First-principles data

A neutral In vacancy (6-fold site) in MgSnIn4Se8 [R3m] (28-atom cell, from the pure elements) was studied in PET-OMAD-S (machine-learned potential), where its formation energy equals 1.74 eV. A neutral Ta-on-Zr antisite in Zr4TaN4 [I4/m] (36-atom cell, from the pure elements) was studied in PBEsol, where its formation energy equals 1.33 eV.